LaRh2B2N (space group I4/mmm), neutral B-on-Rh antisite, 30-atom cell; HSE06; density of electronic states g(E) within roughly 0.4 eV on either side of the Fermi level: 0.192 states/eV per atom
Ag2TlAsS4 (100) (space group I222), 10.0 Å thin film; r2SCAN (remark: doubtful: the cells may differ in a second way, such as a distortion that only some of them made, so their differences needn't come from the stated change); calculated band gap: 1.24 eV
Cu2AgInTiSe4 (space group P-42m); PBEsol (remark: doubtful: the cell and its end members may not have kept one structure); mixing enthalpy with respect to P-43m Ag3InTiSe4 and P-43m Cu3InTiSe4: -21.44 meV atom⁻¹
TaMo3S7Te (space group P3m1), neutral Ta interstitial, 36-atom cell; r²SCAN+rVV10; maximum host-atom displacement: 0.160 Å
Ga-III (space group I4/mmm), (101) surface, 9.5 Å film; HSE12s (remark: doubtful: it includes the strain energy of another functional's geometry); surface energy γ: 0.48 J m⁻²; vs lab value: Ga (Cmce): mean surface energy = 0.767 J/m² (283 to 293 K)
LuCuAl (space group P-62m); PBEsol (remark: doubtful); density of electronic states g(E) within roughly 0.2 eV on either side of the Fermi level: 0.447 states/eV per atom
Ta3Nb4CN6 (space group I4mm), Sb dopant on a Nb site (Sb_Nb) (site 3 of 4), 25% Sb-doped; r2SCAN; density of electronic states g(E) within roughly 0.4 eV on either side of the Fermi level: 0.428 states/eV per atom
Pd2Ni2AgIn5 (space group P3m1), neutral In-site vacancy (V_In) (site 4 of 5), supercell size: 30 atoms; HISS; density of electronic states g(E) within roughly 0.4 eV on either side of the Fermi level: 0.320 states/eV per atom
Na3WO3F3 (space group R3); r²SCANh; volume: 13.1 Å³ per atom
cotunnite HfO2 (space group Pnma), (010) surface, 9.9 Å film; HSE06; calculated band gap: 5.42 eV; vs lab value: bulk HfO2 (phase not stated): band gap = 5.6 eV
WRu3Al2 (space group P4/mmm); HSE06; density of electronic states g(E) within roughly 0.2 eV on either side of the Fermi level: 0.315 states/eV per atom
HfSeH2 (space group R-3m); r²SCAN+rVV10 (remark: doubtful: it includes the strain energy of another functional's geometry); enthalpy of formation: -0.87 eV/atom